DFT results

formula & case & method & remark & E$_{vac}$ − E$_{CBM}$ [eV] \\
\hline
ordered ZrS$_{0.5}$Se$_{1.5}$ & nanosheet & DFT-PBEsol & - & 5.62 \\
Sb2SeTe2 & sheet, +2.4% biaxial strain in its plane & HSE06@PBE & doubtful & 4.23 \\
HfSn$_3$Se$_6$S$_2$ & nanosheet & DFT-PBEsol & - & 5.82 \\
Sn2Ge2SeTe3 & sheet, -0.8% biaxial strain in its plane & r2SCAN+rVV10 & doubtful & 3.56 \\
ZrSe$_2$ & nanosheet, keeping the SnSe$_2$ lattice & DFT-PBE & - & 5.07 \\
CaZnCl4 & sheet, +3% biaxial strain in its plane & DFT-PBE & - & 4.01 \\
Sn$_3$V$_2$O$_8$ & nanosheet, under an in-plane biaxial strain of +3.6% & r2SCAN+rVV10 & - & 3.54 \\
ZrMo$_2$O$_8$ & nanosheet & DFT (r2SCAN) & - & 5.49 \\
W2Se3Te & sheet & DFT-PBE & doubtful & 3.35 \\
CrMoO$_6$ & nanosheet, under an in-plane biaxial strain of -0.5% & LDA+U & doubtful & 7.66 \\
InTe & nanosheet & HSEsol & - & 3.61 \\
BiInS$_3$ & nanosheet, keeping the BiInSe$_3$ lattice & HSE06+D4 & doubtful & 5.01 \\
TlGaSSe & nanosheet & HSEsol & doubtful & 3.93 \\
WMoO6 & sheet, +2.4% biaxial strain in its plane & HSE03 & doubtful & 7.99 \\
ordered Bi$_2$Se$_{0.5}$S$_{2.5}$ & nanosheet & r2SCAN+D3(BJ) & doubtful & 5.09 \\
In$_3$GaSe$_3$S & nanosheet & DFT (r2SCAN) & doubtful & 4.29 \\
Sn$_2$PtSSe$_5$ & nanosheet, under an in-plane biaxial strain of +1.5% & DFT (LDA) & doubtful & 5.03 \\
PbSO$_4$ & nanosheet, keeping the SnSO$_4$ lattice & PW91 & - & 3.47 \\
Sn$_2$PtS$_2$Se$_4$ & nanosheet, under an in-plane biaxial strain of +0.8% & DFT-PBEsol & - & 4.74 \\
W3S4Se2 & sheet & DFT (LDA) & doubtful & 3.55 \\
BiScSeTe2 & sheet, +2.4% uniaxial strain along a shortest lattice vector & AM05 & - & 4.70 \\
Hf2ZrS2Se4 & sheet, +1.5% uniaxial strain in its plane, at right angles to a shortest lattice vector & DFT-PBEsol & - & 5.09 \\
TiSn$_2$S$_6$ & nanosheet, under an in-plane biaxial strain of +1.5% & DFT-PBEsol & - & 5.90 \\
Sn2ZrS6 & sheet & DFT (r2SCAN) & - & 5.89 \\
ordered MgBr$_{1.5}$Cl$_{0.5}$ & nanosheet & PBE0@PBE & - & 2.45 \\
BiOI & nanosheet, +3% uniaxial strain along the shortest lattice vector, other dimensions fixed & DFT (LDA) & - & 5.12 \\
BN & nanosheet, under an in-plane biaxial strain of +1.5% & DFT-PBEsol & - & 1.43 \\
ordered In$_{0.5}$Ga$_{0.5}$S & nanosheet & DFT-PBE & doubtful & 4.68 \\
GeCrTe$_3$ & nanosheet & HSEsol & - & 4.41 \\
WPCl & nanosheet, under an in-plane biaxial strain of +4% & rSCAN & doubtful & 5.68 \\
PbO & sheet, +3% biaxial strain in its plane & r2SCAN+rVV10+SOC & - & 2.16 \\
O$_3$I & nanosheet & vdW-DF-C09 & - & 6.81 \\